Simulation summary

Pb2SnS2Se [P3m1] by r2SCAN (remark: without LO-TO splitting) => top zone-centre optical mode 231 cm-1
Y2ZnGeO6 [R3] by MN15-L => me* 0.50 m_0
Ag2ZnBr4 [I-4] by HISS+SOC => C13 7.90 GPa, C33 12.32 GPa, C44 6.15 GPa, Poisson's ratio from the Hill-averaged bulk and shear moduli 0.298, longitudinal sound speed in the polycrystalline material 1.979 km/s, vt (polycrystal) 1.062 km/s
cadmium zinc lead arsenide (CdZnPb2As4) [I-4] by PBEsol => B0 52 GPa
cesium potassium bromide (CsKBr2) [R-3m] by r²SCAN+SOC => volume 42.1 Å³/atom
Nb2FeMn [Fm-3m] by PBEsol => B0 227 GPa
sodium cadmium telluride (Na2CdTe2) [P3m1] by PBEsol => E_form -0.67 eV atom⁻¹
Ta-Ir-Ni compound TaIrNi [P6_3/mmc] by PET-OMat-S (machine-learned potential) => B0 263 GPa